{"formula": "Si32C16O48H32 model of organosilicate glass (SiCOH) in which one bridge in four is CH2", "case": "one HF molecule, at one cell's bottleneck, in a ring of 9 Si, 3 C and 6 O atoms, centred 1.52 Å from the nearest atom of the undisturbed glass, closest contact F to H 2.17 Å, at the transition state", "xc": "r²SCAN+rVV10", "remark": "the glass is a bond-switching model", "QTAIM charge of the molecule [e]": -0.02, "intramolecular bond distance [Å]": 0.938, "maximum atomic displacement of the glass [Å]": 1.22, "ΔE_strain of the amorphous host [eV]": 0.19}
{"formula": "hydrogen-free a-SiOC containing 9 at.% carbon (Si42C10O64 cell)", "case": "one NO molecule, at one cell's bottleneck, in a ring of 7 Si and 7 O atoms, centred 2.29 Å from the nearest atom of the undisturbed glass, closest contact O to O 2.50 Å, at the transition state", "xc": "r²SCAN+rVV10", "remark": "the glass is a bond-switching model; the search can miss sites where the gas takes an electron or reacts; the barrier is only a lower bound for its path", "QTAIM charge of the molecule [e]": -0.02, "guest-to-free-molecule spin moment ratio": 0.96, "intramolecular bond distance [Å]": 1.163, "maximum atomic displacement of the glass [Å]": 0.26, "ΔE_strain of the amorphous host [eV]": 0.19}
{"formula": "organosilicate glass (SiCOH) with one methyl group to three Si (modelled as Si30C10O55H30)", "case": "one CO molecule, at one cell's lowest site, centred 2.81 Å from the nearest atom of the undisturbed glass, closest contact C to H 2.87 Å, at rest", "xc": "r²SCAN+rVV10", "remark": "the glass is a bond-switching model", "QTAIM charge of the molecule [e]": -0.01, "intramolecular bond distance [Å]": 1.137, "maximum atomic displacement of the glass [Å]": 0.22, "ΔE_strain of the amorphous host [eV]": 0.01}
{"formula": "organosilicate glass (SiCOH) with CH3/Si = 1 (Si22C22O33H66 model)", "case": "one N2 molecule, at one cell's lowest site, centred 2.39 Å from the nearest atom of the undisturbed glass, closest contact N to H 2.76 Å, at rest", "xc": "r²SCAN+rVV10", "remark": "the glass is a bond-switching model", "QTAIM charge of the molecule [e]": -0.02, "intramolecular bond distance [Å]": 1.112, "maximum atomic displacement of the glass [Å]": 0.40, "ΔE_strain of the amorphous host [eV]": 0.03}
{"formula": "amorphous SiO2 containing one OH for every six silicon atoms (simulated as Si36O75H6)", "case": "one H2O molecule, at one cell's bottleneck, in a ring of 12 Si and 12 O atoms, centred 2.13 Å from the nearest atom of the undisturbed glass, closest contact H to O 1.93 Å, at the transition state", "xc": "r²SCAN+rVV10", "remark": "the glass is a bond-switching model; a lower path may be missing", "QTAIM charge of the molecule [e]": 0.01, "length of the molecule's longest bond [Å]": 0.970, "maximum atomic displacement of the glass [Å]": 1.62, "ΔE_strain of the amorphous host [eV]": 0.56}
{"formula": "amorphous phase of Al2O3", "case": "one H2 molecule, at one cell's lowest site, centred 2.56 Å from the nearest atom of the undisturbed glass, closest contact H to O 2.28 Å, at rest", "xc": "r²SCAN+rVV10", "remark": "a learned potential made the glass", "QTAIM charge of the molecule [e]": -0.02, "intramolecular bond distance [Å]": 0.747, "maximum atomic displacement of the glass [Å]": 0.07, "ΔE_strain of the amorphous host [eV]": 0.02}
{"formula": "amorphous phase of Si4O5N2", "case": "one N2 molecule, at one cell's bottleneck, in a ring of 6 Si, 3 N and 3 O atoms, centred 1.89 Å from the nearest atom of the undisturbed glass, closest contact N to O 2.50 Å, at the transition state", "xc": "r²SCAN+rVV10", "remark": "a learned potential made the glass", "QTAIM charge of the molecule [e]": -0.07, "intramolecular bond distance [Å]": 1.111, "maximum atomic displacement of the glass [Å]": 0.64, "ΔE_strain of the amorphous host [eV]": 0.49}
{"formula": "organosilicate glass (SiCOH) with two methyl groups to three Si (modelled as Si27C18O45H54)", "case": "one NO molecule, at one cell's lowest site, centred 2.71 Å from the nearest atom of the undisturbed glass, closest contact O to H 2.61 Å, at rest", "xc": "r²SCAN+rVV10", "remark": "the glass is a bond-switching model; the search can miss sites where the gas takes an electron or reacts", "QTAIM charge of the molecule [e]": -0.02, "guest-to-free-molecule spin moment ratio": 0.99, "intramolecular bond distance [Å]": 1.166, "maximum atomic displacement of the glass [Å]": 0.59, "ΔE_strain of the amorphous host [eV]": 0.01}